According to r2SCAN+rVV10, trigonal Mg$_5$Sc$_{10}$Zr$_2$Te$_{21}$Se$_3$ (space group No. 156) (NM calculation) has a formation energy of -1.32 eV/atom.
According to r²SCAN, Ga2Si2O7 (space group C2/c) has a formation energy of -2.57 eV/atom.
When Cd(OH)Cl (P63mc) is measured, the formation enthalpy is -119 kcal/mol, or -1.29 eV/atom (298 K). At the HSE06+D3 level, rhombohedral Cd(OH)Cl (space group No. 166) shows a formation energy of -1.14 eV/atom.
At the r2SCAN+rVV10 level, rhombohedral SbSCl (space group No. 160) shows a formation energy of -0.58 eV/atom.
According to r2SCAN+rVV10, SrEr2Se4 (space group Pnma) has a formation energy of -2.28 eV/atom.
According to r²SCAN, monoclinic Ba$_2$BiTaO$_6$ has a formation energy of -2.77 eV/atom.
At the r2SCAN+rVV10 level, monoclinic Ti$_2$WO$_7$ (space group No. 11) shows a formation energy of -2.91 eV/atom.
According to r²SCAN, tetragonal LiAlGe$_2$N$_4$ (space group No. 121) has a formation energy of -0.72 eV/atom.
According to r²SCAN, VMn2Au (space group P4/mmm) has a formation energy of -0.30 eV/atom.
According to HSEsol, tetragonal Mg$_{24}$HgZn$_7$O$_{32}$ (space group No. 111) has a formation energy of -2.48 eV/atom.
At the r²SCAN level, trigonal Pt$_{12}$CuAu$_5$ (space group No. 157) shows a formation energy of 0.00 eV/atom.
At the r²SCAN level, tetragonal LaYO$_2$ (space group No. 99) shows a formation energy of -3.11 eV/atom.